* Pd2YSi2 (I4/mmm): PBEsol ρ 7.15 g cm⁻³, DOS(EF) 0.47 per eV per atom
* Cd2CuI5 (P21/m): r2SCAN+rVV10 formation enthalpy -0.6 eV atom⁻¹
* ScTeCl (Pmmn): r2SCANh calculated Eg 1.3 eV
* Ra10V6O25 (P-6): HSE06 calculated smallest valence-to-conduction band separation at the same k-point 3.26 eV
* Pd2LaCa2 (R-3): r2SCAN Fermi speed 2.37 10⁵ m/s
* La3Se4 (I-43d): PBEsol, quasi-harmonic to first order average αL (PBEsol, 300–1000 K) 15.3 ppm/K, PBEsol coefficient of linear thermal expansion (CLTE) at 300 K, averaged over the three axes 14.8 ppm/K, average Grüneisen parameter at 300 K (PBEsol) 1.99, PBEsol temperature derivative of pressure at constant volume at 300 K 3.18 MPa/K
* TaCaN2 (P63/mmc): r2SCAN V/N 12 Å³/atom
* BeCsB3N4 (P63/mmc): r2SCAN ρ 2.76 g cm⁻³, E_hull (compound itself excluded from the hull) -84 meV atom⁻¹, cohesive energy per atom 5.93 eV atom⁻¹
* WSrO2N (Pmma): r2SCAN minimum ħω_p over polarizations 3.41 eV, flat-surface solar absorptance 51 %, −ε1/ε2 at 633 nm 0.22, reflectance at 633 nm 54 %
* Be2Br3F (P-31m): r2SCAN total magnetic moment per atom 0.0 μB per atom
* Be3ZnSe4 (I-42m): r2SCAN V/N 18 Å³/atom
* Al2GaPt2 (P-3m1): r2SCAN V/N 16 Å³/atom
* BiNaSe2 (R-3m), temperature: 300, doping: 20: a constant relaxation time in r2SCAN with spin-orbit coupling Seebeck coefficient at 300 K and an electron concentration of 10²⁰ cm⁻³ in the constant relaxation time approximation -60 uV/K, CRTA Seebeck coefficient α at a p-type carrier density of 10²⁰ cm⁻³ and 300 K 329 uV/K
* In2Mg3Ba (P6/mmm), wavelength: 250, thickness: 10: PBEsol, from the optical spectrum intraband plasma frequency 4.58 eV
* HgLiKS2 (P3m1): r2SCAN+rVV10 calculated smallest valence-to-conduction band separation at the same k-point 1.09 eV
* Cu2Lu2SeS3 (P3m1): HSE06 calculated Eg 2.2 eV
* MoWTl2O8 (P3): r2SCAN+rVV10 calculated Eg 3.4 eV
* AlNa2BS4 (I-4): r2SCAN total magnetic moment per atom 0.0 μB per atom
* YPbH2 (P63/mmc): r2SCAN formation enthalpy -0.5 eV atom⁻¹
* chalcopyrite ZnGeAs2: r2SCAN total magnetic moment per atom 0.0 μB per atom
* Li5H4F (R3m): r2SCAN calculated Eg 4.8 eV
* Nb2LiSe4 (Pnnm): r2SCAN+D4 formation enthalpy -1.2 eV atom⁻¹
* Ta2TlTe4 (R-3m): r2SCAN+rVV10, from the Fermi surface ⟨ωp⟩ 2.58 eV
* PtCs2Te2 (Immm): r2SCAN+rVV10 ε(0) 9